Computed values

r2SCAN+rVV10 predicts that lanthanum bismuth antimonide (La10Bi3Sb3) (P-62m) has a density of states at the Fermi level with spin-orbit coupling of 0.68 per eV per atom.

r2SCAN predicts that Y4GaSiN (Cmcm) has a plasma frequency of 1.33 eV, an RMS Fermi velocity of 3.76 ×10⁵ m/s, an electrical resistivity times electron MFP of 114 ×10⁻¹⁶ Ω m², a plasma frequency along the direction where it is lowest of 1.10 eV, a maximum Drude plasma frequency of 1.70 eV and a resistivity scaling figure of merit ρλ for the best axis of 80.5 ×10⁻¹⁶ Ω m².

r2SCAN gives Ni2MnIn (Fm-3m) a Re(ε) at 633 nm of -2.4 and an ε_2 at 633 nm of 14.

r2SCAN predicts that Hf2PtCu3 (P4mm) has an imaginary part of the dielectric constant due to interband transitions at 0.5 eV of 31, an imaginary part of the dielectric constant due to interband transitions at 0.75 eV of 23, an imaginary part of the dielectric constant due to interband transitions at 1 eV of 25, an imaginary part of the dielectric constant due to interband transitions at 1.25 eV of 16, an imaginary part of the dielectric constant due to interband transitions at 1.5 eV of 16 and an imaginary part of the dielectric constant due to interband transitions at 2 eV of 17.

r2SCAN gives NiIrZnSn (F-43m) a magnetization of 0.034 T and a Fermi-level spin polarization of -8 %.

r2SCAN predicts that the La-Pd-Ga compound La2Pd2Ga (C2/m) has an imaginary part of the dielectric constant due to interband transitions at 0.5 eV of 81, an imaginary part of the dielectric constant due to interband transitions at 0.75 eV of 60, an imaginary part of the dielectric constant due to interband transitions at 1 eV of 45, an imaginary part of the dielectric constant due to interband transitions at 1.25 eV of 35, an imaginary part of the dielectric constant due to interband transitions at 1.5 eV of 24 and an imaginary part of the dielectric constant due to interband transitions at 2 eV of 13.

HSE06 predicts that rubidium copper magnesium chloride (Rb3Cu2MgCl9) (P-3m1) has a theoretical band gap of 1.1 eV.

r2SCAN gives the Ba-Rh-Ag compound Ba6Rh2Ag (C2/m) an average Bader charge of Ba of 0.88 e, an average Bader charge of Rh of -1.84 e and an average Bader charge of Ag of -1.58 e.

r2SCAN gives DyRh3C (Pm-3m) a 5d-projected electron count per Dy site in the occupied bands of 2.0, an occupied Dy 5d band center relative to the Fermi level of -3.35 eV, a 4d-projected electron count per Rh site in the occupied bands of 8.1, an occupied Rh 4d band center relative to the Fermi level of -3.00 eV, a 2p-projected electron count per C site in the occupied bands of 3.1 and an occupied C 2p band center relative to the Fermi level of -6.00 eV.

r2SCAN+U predicts that NaPb2VF8 (P-1) has an energy above hull (E_hull) of 48 meV per atom, a crystal density of 5.98 g/cm3 and a ΔE_f with SOC of -2.764 eV/atom.

r2SCAN predicts that radium mercury fluoride (Ra2HgF6) (Immm) has a mean atomic volume of 19 Å^3/atom.

r2SCAN predicts that the Ru-Rh-Pt compound Ru2Rh5Pt2 (P-1) has a width of the hyperbolic frequency range of 0.00 eV and an avg. Im ε_inter for λ from 800 to 2500 nm of 110.